Calculated properties

* Si$_2$GeSn (space group P3m1), (11$\bar{2}$0) facet, H-terminated 10.3 Å slab: PBE distance between the slab's top and bottom atomic planes, not counting H 8.459 Å, smallest separation between two non-hydrogen atoms 2.422 Å